DFT results

r²SCAN run on Hf2RuPd [Fm-3m] finished: λ at the reflectance dip = 550 nm, reflectivity at the dip = 36 %
r2SCAN+rVV10 run on ZrTe2 [P63mc] finished: λ at the reflectance dip = 500 nm, reflectivity at the dip = 22 %